Simulation summary

4H-SiC(0001), with one OH on each top Si atom, surface O atom (bonded to H and Si, and to Hf of the adsorbate; donating an H bond to O; level with the adsorbate-free surface's top heavy atom; one of 3 alike) beside intact adsorbed HfBr4, coverage 1.02 per nm²; HSE06 ΔSCF on r2SCAN+rVV10 geometries (remark: its lab check passed, but had no case like this; an idealized termination); core-level O 1s binding energy (from the vacuum level of the adsorbate-free surface, calibrated to one measured line): 537.29 eV
orthorhombic Hf0.5Zr0.5O2 between W(001) electrodes, O atom (bonded to 1 W at 2.00 Å and 3 Zr at 2.12 to 2.44 Å; 1.9 Å into the orthorhombic Hf0.5Zr0.5O2 from the electrode's outer plane that the polarization points away from) in a stack; r2SCAN ΔSCF (remark: atoms' shifts narrowly missed their lab check; one small model of the interface; the oxide's binding energies are probably too high); core-level O 1s binding energy (from the Fermi level, calibrated to one measured line): 530.76 eV
HfO2(001) (monoclinic, hydroxylated, bridging OH at 7.6 nm⁻²), O atom (in C5H7O2; bonded to C, and to Hf of the surface) of reacted acetylacetone (enol) (split into C5H7O2 (on Hf) and H (on O)), coverage 0.95 per nm²; PBEsol ΔSCF on r2SCAN+rVV10 geometries (remark: its lab check passed, but had no case like this; other products may be lower); core-level O 1s binding energy (from the vacuum level of the adsorbate-free surface, calibrated to one measured line): 536.47 eV; core-level O 1s binding-energy shift (relative to the substrate's own line): 1.07 eV
amorphous SiO2 surface at a coverage of 4.1 F atoms per nm², surface O atom (bonded to Si, and to C of the adsorbate; 0.9 Å below the adsorbate-free surface's top heavy atom) beside reacted acetone (inserted into a surface Si-O bond), coverage 0.69 per nm²; HSE06 ΔSCF on r2SCAN+rVV10 geometries (remark: its lab check passed, but had no case like this; one small patch, and a learned potential made the glass; the surface is metastable, as it has a lower form; other products may be lower); core-level O 1s binding energy (from the vacuum level of the adsorbate-free surface, calibrated to one measured line): 538.35 eV; core-level O 1s binding-energy shift (relative to the substrate's own line): -0.45 eV
CH3-terminated Si(111) (one CH3 per surface Si atom), O atom (in CO2; bonded to C) of reacted CO2 (turned into C2H3O2 (with CH3 from the slab, on Si)), coverage 0.87 per nm²; r2SCAN ΔSCF on r2SCAN+rVV10 geometries (remark: other products may be lower; less sure, as electrons probably drifted into a level that the hole pulls down); core-level O 1s binding energy (from the vacuum level of the adsorbate-free surface, calibrated to one measured line): 535.76 eV
amorphous InGaZnO4 with 6.9 OH per nm², surface O atom (bonded to 2 H and 2 Zn; donating an H bond to F, donating an H bond to O; 0.1 Å below the adsorbate-free surface's top heavy atom) beside intact adsorbed MoF6, coverage 0.86 per nm²; HSE06 ΔSCF on r2SCAN+rVV10 geometries (remark: its lab check passed, but had no case like this; one small patch, and a learned potential made the glass; the surface is metastable, as it has a lower form; at best metastable, as a reacted form is lower; a bond of the surface opens); core-level O 1s binding energy (from the vacuum level of the adsorbate-free surface, calibrated to one measured line): 538.53 eV; core-level O 1s binding-energy shift (relative to the substrate's own line): 3.99 eV
hydroxylated monoclinic ZrO2(-111), with 4.5 bridging OH per nm², O atom (in C3H5O2; bonded to C, and to Zr of the surface) of reacted EtCOOH (split into C3H5O2 (on Zr) and H (on O)), coverage 0.75 per nm²; r2SCAN ΔSCF on r2SCAN+rVV10 geometries (remark: its lab check passed, but had no case like this; other products may be lower); core-level O 1s binding energy (from the vacuum level of the adsorbate-free surface, calibrated to one measured line): 536.15 eV; core-level O 1s binding-energy shift (relative to the substrate's own line): 1.49 eV; initial-state part of the O 1s shift (relative to the substrate's own line): 0.42 eV; final-state (screening) part of the O 1s shift (relative to the substrate's own line): 1.07 eV
TiN(001)/m-HfO2(010)/TiN(001) stack with 3.7 extra O atoms per nm², O atom (bonded to 3 Hf at 2.02 to 2.16 Å; 2.7 Å from the defect's centre; 4.4 Å into the monoclinic HfO2(010) from the electrode's outer plane) at C on O's site (2.2 Å into the monoclinic HfO2(010) from the electrode's outer plane) in a stack; LAK ΔSCF on r2SCAN geometries (remark: atoms' shifts narrowly missed their lab check; one small model of the interface; the oxide's binding energies are probably too high); core-level O 1s binding energy (from the Fermi level, calibrated to one measured line): 530.23 eV